Computed values

Gd8Lu7ScO24 in P-1 / r2SCAN / shear modulus 75 GPa / Young's modulus 195 GPa
Cd3 O4 Zn1 in Pmn2$_{1}$, (100) slab / r2SCAN / surface energy 0.98 J/m²
MgCu2-type TmAl$_{2}$ / r2SCAN / density 6.35 g/cm³ / energy above competing phases -95 meV/atom / states at Fermi level 0.61 per eV per atom [expt.: density = 6.286 g/cm³ (X-ray density)]
Ag8 Cu8 Os1 Se32 Sn7 Zn8 in I$\bar{4}$ / HSEsol / net magnetic moment 0.00 μB per atom